Simulation summary

compound; symmetry; method; net magnetic moment [μB per atom]
FNSSrZr; Pmmn, No. 59; r²SCAN; 0.0
Au2RuO5; P1; r²SCAN; 0.0
A15 SnTa₃; -; r²SCAN; 0.0
Mn2BeSi3; Amm2; r²SCAN; 0.0
AsGaO₃; R3̄, No. 148; r2SCAN+rVV10; 0.0
Ge₂NbTi₃; P6̄2m, No. 189; r²SCAN; 0.0
Al₄CrMo; Pmmm, No. 47; r²SCAN; 0.0
CrNi2Ir; P42/mmc; r²SCAN; 0.4